| formula | space group | system | theory | remark | result |
|---|---|---|---|---|---|
| Mo | Im$\bar{3}$m | Mo-site P impurity at the mixed dislocation (b = 1/2⟨111⟩, character angle 71°), Burgers vector b = 1/2⟨111⟩, ξ = ⟨111⟩, glide on (110), linear defect density of 1 per 8.1 Å | GGA-PBEsol | the same calculation in r2SCAN missed its lab check in other metals | defect–dislocation interaction energy, with attraction counted as positive 1.64 eV |
| Al | Fm$\bar{3}$m | In_Al at the 1/2⟨110⟩ edge dislocation, Burgers vector b = 1/2⟨110⟩, ξ = ⟨112⟩, glide on (111), linear defect density of 1 per 9.8 Å | GGA-PBEsol | the same calculation in r2SCAN missed its lab check | defect–dislocation interaction energy, with attraction counted as positive 0.36 eV |
| Si | Fd$\bar{3}$m | substitutional C on the Si site at the Lomer dislocation core, Burgers vector 1/2⟨110⟩, line along ⟨110⟩, glide plane (001), core structure: 5/7 ring, one defect per 15.4 Å of line | HSE06 on r2SCAN geometries | the same calculation in r2SCAN missed its lab check; the crystal between the cell's cores is strongly sheared | defect–dislocation interaction energy at defect charge q = 0, with attraction counted as positive 1.90 eV |
| GaN | P6$_3$mc | Si replacing Ga at an edge-type threading dislocation with an a-type Burgers vector, Burgers vector 1/3⟨11-20⟩, line along [0001], glide plane (1-100), core structure: 5/7 ring, one defect per 10.4 Å of line | r²SCAN | this method missed its lab check in Si | defect–dislocation interaction energy at defect charge q = +1, with attraction counted as positive 0.91 eV |